Computed values

Q: What does Boltzmann equation in r2SCAN give for baddeleyite-type HfO<sub>2</sub>?
A: The relative coherence contribution to the lattice thermal conductivity at 300 K (BTE, r2SCAN) is 3.00 %, the anisotropy factor κ<sub>lat</sub>(max)/κ<sub>lat</sub>(min) at T = 300 K from the BTE with the r2SCAN meta-GGA is 1.34, the κ<sub>lat</sub> along the lowest-conductivity axis (T = 300 K, BTE, r²SCAN) is 10.30 W/m·K, the mean relative phonon linewidth at 300 K (r2SCAN) is 1.4 % and the lattice thermal conductivity (κ<sub>xx</sub> + κ<sub>yy</sub> + κ<sub>zz</sub>)/3 at 300 K in r2SCAN is 12.34 W/m·K.
Experiment gives it a thermal conductivity of 1.14 W/(m K) (monoclinic).

Task: estimate the r²SCAN result for Ti<sub>2</sub>Zr<sub>2</sub>C<sub>3</sub>(201) surface [C2/m, #12].
Answer: vacuum work function 3.41 eV

Task: estimate the r²SCAN result for In<sub>4</sub>AgSr [Cmcm, #63].
Answer: intrinsic coherence length ξ<sub>0</sub> from r²SCAN 1073 nm, r2SCAN London penetration depth λ<sub>L</sub> in the clean limit 53 nm, electron–phonon coupling constant times mean square phonon energy in r2SCAN 44 meV², ω<sub>log</sub> (r2SCAN) 7.3 meV and pair-breaking current density in the absence of defects 3.3 MA/cm²

Task: estimate the r²SCAN result for ordered CdSiAs<sub>0.5</sub>P<sub>1.5</sub> [C2, #5].
Answer: high-frequency relative permittivity 10.01, lowest optical phonon frequency ω<sub>opt</sub>(Γ) 64 1/cm, highest Γ-point phonon frequency including LO–TO splitting 497 1/cm and largest eigenvalue of the static dielectric tensor 12.8

Q: What does r2SCAN+rVV10 give for orthorhombic GaLaO<sub>3</sub>?
A: The maximum acousto-optical figure of merit n⁶p²/(ρv³) for longitudinal sound waves is 0.59 10⁻¹⁵ s³/kg, the largest Brillouin scattering figure of merit n⁷p²/ρv is 14.5 10⁻⁹ m² s/kg, the mean refractive index change per unit pressure is -0.41 10⁻³ per GPa and the largest stress-optical coefficient is 4.69 per TPa.

Q: What does r²SCAN give for Na<sub>3</sub>SbO<sub>4</sub> [P2/c, #13]?
A: The ΔH<sub>f</sub> is -1.84 eV atom⁻¹.
When Na3SbO4 (phase not stated) is measured, the formation enthalpy is -346.4 kcal/mol.

Q: What does derived from AMSET without the carriers' screening of phonons (r2SCAN's bands fitted to HSE06's, with spin-orbit coupling), and from the phonons' Boltzmann equation (r2SCAN) give for In<sub>2</sub>MgO<sub>4</sub> [Imma, #74]?
A: The n-type zT_max at 900 K with κ<sub>lat</sub> extrapolated from 300 K is 0.0376.

Task: estimate the r²SCAN result for Y<sub>2</sub>CaTe<sub>4</sub> [P2/m, #10].
Answer: bulk modulus K 35 GPa

Q: What does r²SCAN give for LiPN2 [I-42d]?
A: The maximum directional lattice thermal conductivity at 300 K from the Boltzmann transport equation with r2SCAN is 46.84 W/m·K.

Q: What does r²SCAN give for In<sub>3</sub>CuSe<sub>5</sub> [P1, #1]?
A: The magnetic moment per atom is 0.00 μ_B/atom.

Task: estimate the PBEsol, harmonic result for Ni6Si2B [P-62m].
Answer: minimum PBEsol ω<sub>opt</sub> at Γ (< 0 if imaginary) 161 1/cm, ω<sub>max</sub>(Γ) (PBEsol, no NAC) 586 1/cm, lowest cell-doubling zone-boundary phonon frequency from PBEsol (imaginary frequencies given as negative) 17 1/cm, largest imaginary phonon frequency from PBEsol (shown as negative, 0 if none) 0 1/cm, upper edge of the PBEsol phonon spectrum 651 1/cm and centroid of the PBEsol phonon density of states 260 1/cm

Q: What does r2SCANh give for M-Ta<sub>3</sub>LiO<sub>8</sub>?
A: The computed VBM–CBM gap is 4.79 eV.

Task: estimate the r2SCAN+rVV10 result for Mg<sub>3</sub>TeSe<sub>2</sub> [Cc, #9].
Answer: ΔH<sub>f</sub> -1.30 eV atom⁻¹

Task: estimate the anisotropic Eliashberg theory in r2SCAN result for 4H-Ag [P63/mmc].
Answer: r2SCAN superconducting critical temperature from the anisotropic Eliashberg equations with any spin–orbit coupling (SOC) correction applied 0.0 K

Task: estimate the strained cells' levels (r2SCAN, without spin-orbit coupling) result for Al<sub>2</sub>Zn<sub>2</sub>S<sub>5</sub> [C2, #5] (temperature: 300, bands: hse06, carriers: electrons, doping: 19).
Answer: deformation potential constant E<sub>1</sub> for electrons 3.0 eV

Q: What does r²SCAN give for the (112) surface of Ta3Ru4Cu [Pmmm]?
A: The E<sub>surf</sub> is 2.55 J/m².